Computed values

At the PBE level, trigonal Hg2SnSe2Te (space group P3m1) (under 1.5 GPa pressure) shows a density of states within about 0.2 eV of the Fermi level of 0.265 states/eV per atom. According to LDA, InGaTe2 (space group R-3m) has a density of states within about 0.2 eV of the Fermi level of 0.426 states/eV per atom and a mean Fermi velocity of 9.262 10⁵ m/s. According to LDA, InSnTe2 (space group P4/mmm) (-0.5% biaxial strain in the (001) plane) has a density of states within about 0.2 eV of the Fermi level of 0.411 states/eV per atom, a mean Fermi velocity of 6.195 10⁵ m/s, an energy relative to the unstrained cell of 0.570 meV/atom and a mean in-plane stress, positive in tension of -0.478 GPa. According to PBE, cubic W2Cu (space group Fm-3m) (using the W2Ni cell parameters) has a density of states within about 0.2 eV of the Fermi level of 0.857 states/eV per atom and a mean Fermi velocity of 4.550 10⁵ m/s. According to PBE, NaCl-type lanthanum phosphide (ε_biax = +1.5% in the (001) plane) (remark: doubtful) has a density of states within about 0.2 eV of the Fermi level of 0.075 states/eV per atom. According to LDA, hexagonal LaRh3Si2 (space group P6/mmm) (remark: doubtful) has a density of states within about 0.2 eV of the Fermi level of 0.252 states/eV per atom. According to LDA, 1T-NiTe2 (space group P-3m1) (-1.5% biaxial strain in the (10-10) plane) has a density of states within about 0.2 eV of the Fermi level of 0.525 states/eV per atom, a mean Fermi velocity of 6.252 10⁵ m/s, an energy relative to the unstrained cell of 3.835 meV/atom and a mean in-plane stress, positive in tension of -1.966 GPa. At the r2SCAN level, LiLaBi2 (space group P4/nmm) (-0.75% uniaxial strain along [110]) (remark: doubtful) shows a density of states within about 0.2 eV of the Fermi level of 0.176 states/eV per atom and an energy relative to the unstrained cell of 0.497 meV/atom. At the PBEsol level, zinc blende nickel mononitride shows a density of states within about 0.2 eV of the Fermi level of 0.884 states/eV per atom, a mean Fermi velocity of 4.951 10⁵ m/s, a shear modulus (Hill average) of 29.79 GPa, a Young's modulus (Hill average) of 85.80 GPa, an elastic constant C11 of 256.9 GPa and an elastic constant C12 of 229.2 GPa. At the PBEsol level, orthorhombic nickel monosilicide (space group Pnma) (under 6 GPa pressure) shows a density of states within about 0.2 eV of the Fermi level of 0.241 states/eV per atom. At the AM05 level, tetragonal ordered Nb0.5Ta0.5 (space group P4/mmm) (using the HfTa cell parameters) shows a density of states within about 0.2 eV of the Fermi level of 1.408 states/eV per atom and a mean Fermi velocity of 4.612 10⁵ m/s. At the PBEsol level, BaHf3O6 (space group R32) (on the lattice of BaTi3O6) shows a density of states within about 0.2 eV of the Fermi level of 0.650 states/eV per atom.